Crystal & Space group & Theory & Rigidity modulus [GPa] & E-modulus [GPa] \\
\hline
Y$_{4}$CN & Imma, orthorhombic & r2SCAN & 46 & 116 \\
CaZn2Sb2 & P-3m1 & r2SCAN & 20 & 53 \\
ZnFe & P4/mmm, tetragonal & r2SCAN & 55 & 146 \\
Pt$_{4}$Pr$_{3}$ & R$\bar{3}$, rhombohedral & r2SCAN & 28 & 77 \\
Fe$_{2}$ThSi$_{2}$ & I4/mmm, tetragonal & r²SCAN+rVV10 & 93 & 220 \\
FeNi$_{9}$Li$_{6}$O$_{20}$ & P$\bar{1}$, triclinic & r²SCAN+U & 54 & 137 \\
Cu$_{2}$La$_{3}$Ge$_{4}$ & C2/m, monoclinic & r2SCAN & 55 & 135 \\
Fe-langasite Fe$_{3}$Ba$_{3}$SbSi$_{2}$O$_{14}$ & - & r²SCAN+U & 38 & 102 \\
NbSi & Cmcm, orthorhombic & r2SCAN & 107 & 272 \\
MnNaK$_{2}$O$_{4}$ & P2$_{1}$/m, monoclinic & r²SCAN+U & 17 & 45 \\
Cs$_{2}$TeS$_{2}$ & Cmc2$_{1}$, orthorhombic & r²SCAN+rVV10 & 10 & 26 \\
Nb$_{6}$Cd$_{3}$O$_{11}$ & P$\bar{3}$m1, trigonal & r²SCAN+rVV10 & 64 & 174 \\
black orthorhombic caesium lead iodide & - & r²SCAN+rVV10 & 7 & 17 \\
ordered PbTe$_{0.5}$Se$_{0.5}$ & R$\bar{3}$m, rhombohedral & r2SCAN & 27 & 69 \\
TaCu$_{2}$AgS$_{4}$ & P$\bar{4}$2m, tetragonal & r2SCAN & 20 & 50 \\
Ni$_{3}$K$_{2}$Se$_{4}$ & Fddd, orthorhombic & r²SCAN+rVV10 & 13 & 35 \\
ZnAlBS4 & I-4 & r²SCAN+rVV10 & 36 & 93 \\
Cu$_{6}$LaSi$_{2}$ & P4/mmm, tetragonal & r2SCAN & 60 & 156 \\
Hf$_{3}$CS$_{3}$ & P2$_{1}$/m, monoclinic & r²SCAN+rVV10 & 78 & 188 \\
TaV2C & P4/nmm & PBEsol & 100 & 263 \\
NiNa$_{3}$O$_{3}$ & P$\bar{1}$, triclinic & r2SCAN & 28 & 72 \\
Pt$_{2}$LaCaP$_{2}$ & P$\bar{6}$m2, hexagonal & r2SCAN & 47 & 123 \\
MnCd$_{2}$Te$_{3}$ & P3m1, trigonal & r2SCAN & 14 & 37 \\
Ga$_{4}$CdAs$_{4}$Se & R3m, rhombohedral & r2SCAN & 38 & 96 \\
Y4Co4Ga & C2/m & r2SCAN & 28 & 75 \\
CoY$_{2}$BaO$_{5}$ & P2$_{1}$/c, monoclinic & r²SCAN+U & 63 & 164 \\
ZrGeTe & P4/nmm, tetragonal & r²SCAN+rVV10 & 42 & 99 \\
SnTi$_{2}$ & P6$_{3}$/mmc, hexagonal & r²SCAN+rVV10 & 68 & 172 \\
GdLaO$_{2}$ & R$\bar{3}$m, rhombohedral & r2SCAN & 79 & 196 \\
Mg4AuHg & Pmc21 & r2SCAN & 27 & 71 \\
BaB$_{4}$S$_{7}$ & Pmn2$_{1}$, orthorhombic & r²SCAN+rVV10 & 57 & 135 \\
AlCuGeS$_{4}$ & I$\bar{4}$, tetragonal & r²SCAN+rVV10 & 35 & 86 \\